Computed values

crystal & symmetry & system & method & remark & cleavage energy [J/m2] \\
\hline
Zr$_{2}$TiS$_{3}$Se$_{3}$ & Cm, no. 8 & ultrathin sheet, layer count 2 & HSE06+D3 & - & 0.26 \\
AuI & C2/m & sheet, 1 layer & rVV10 & - & 0.28 \\
MoSeTe & Pnnm, no. 58 & ultrathin sheet, layer count 1 & rVV10 & - & 0.46 \\
ZnPS3 & R-3 & sheet, 2 layers & r2SCAN+D3(BJ) & - & 0.32 \\
MnNb$_{2}$S$_{6}$ & C2/m, no. 12 & ultrathin sheet, layer count 1 & rVV10 & not the ground state & 0.43 \\
H2Cd2O3 & P-3m1 & sheet, 2 layers & SevenNet-l3i5+D3(BJ) (machine-learned potential) & - & 0.45 \\
Ca$_{2}$PbI$_{6}$ & P$\bar{3}$1m, no. 162 & ultrathin sheet, layer count 3 & MACE-MPA-0+D3(BJ) (machine-learned potential) & - & 0.18 \\
alpha-arsenic & - & ultrathin sheet, layer count 1 & r2SCAN+D4 & - & 0.28 \\